Ca2MoO6Sr [P21/c] by r2SCAN => elastic stiffness constant C11 202 GPa, elastic stiffness constant C12 83.7 GPa, elastic stiffness constant C13 67.8 GPa, elastic stiffness constant C22 223 GPa, elastic stiffness constant C23 56.3 GPa, elastic stiffness constant C33 171 GPa
Co5MgZr4 [P4/mmm] by r2SCAN => V_zz at the Mg nucleus -0.48 ×10²¹ V/m², asymmetry parameter of the electric field gradient at Mg 0.00, magnitude of the Mg quadrupole coupling constant 2.29 MHz, max. NQR freq. (Mg) 0.688 MHz
BiIn5Mg6 [Immm] by r2SCAN => total DOS at the Fermi energy calculated with SOC 0.36 per eV per atom
CsLiTeBr6 [P312] by r2SCAN+rVV10 => distance between the nearest lithium and bromine atoms 2.71 angstrom, distance between the nearest tellurium and bromine atoms 2.72 angstrom, distance between the nearest cesium and bromine atoms 3.56 angstrom
C15H17N3 [P-1] by HSE06 => theoretical minimum direct energy gap 3.60 eV, theoretical fundamental gap including spin–orbit effects 3.55 eV
Bi4SrTi3 [Fmmm] by r2SCAN+rVV10 => B_0 60 GPa
AgIn2Te3At [Cm] by r2SCAN+rVV10 => density of states effective mass for electrons 0.17 m_0, N_c at 300 K 1.7e+18 cm^-3, spacing of the two lowest CBs 0.60 eV, effective mass of holes 0.53 m_0, density-of-states mass m_d* for holes 1.4 m_0, effective valence band density of states (300 K) 4.3e+19 cm^-3
Pd5Sc4Y [P4/mmm] by r2SCAN => CIELAB lightness L* 72, color coordinate a* 7, CIELAB b* (+ yellow, − blue) 22, chroma (C*_ab) 23
La7Sn [Fm-3m], tin-119 Mössbauer spectra by r2SCAN => chemical isomer shift of tin relative to SnO2 or CaSnO3 1.81 mm/s, quadrupole splitting ΔE_Q of Sn 0.00 mm/s
BaNpO6Ti [P-31c] by r2SCAN => magnitude of the Np spin magnetic moment with spin-orbit coupling 0.93 μB, total spin moment (SOC included) 0.94 μB per formula unit
C10H10ClNO4 [P21/m] by r2SCAN+rVV10 => hole eff. mass (a direction) 5.9 m_0, b-axis hole effective mass 33 m_0
Fe(BC4N4)2·2H2O [I-42d] by r2SCAN+rVV10 shifted to the HSE06 gap => direct-transition absorption onset at α = 1 × 10⁴ cm⁻¹ 3.61 eV, theoretical onset–gap separation (E_onset − E_gap) 0.10 eV, direct-transition absorption onset at α = 10 × 10⁴ cm⁻¹ 4.83 eV, optical absorption coefficient for vertical transitions at a wavelength of 589 nm 0.00 per μm, η_max of an ideal 0.5 μm thick solar cell (direct transitions only) 0.5 %